Computed values

Formula  Symmetry  Theory  Bulk modulus [GPa]
NbNiSi  No. 62  SevenNet-l3i5 (machine-learned potential)  203
TiNi4P2  No. 136  PBEsol  217
Hf3PdNiCuAl3  No. 174  PET-OMat-S (machine-learned potential)  128
Fe12CoNi3  No. 221  LDA  215
La3Ir7Rh2  No. 166  MACE-MPA-0 (machine-learned potential)  180
Ba4Sr3MgSi4  No. 6  PBEsol  31
Ba6NO3F2  No. 12  PBEsol  64
BaGaAlTe4  No. 125  PBEsol  25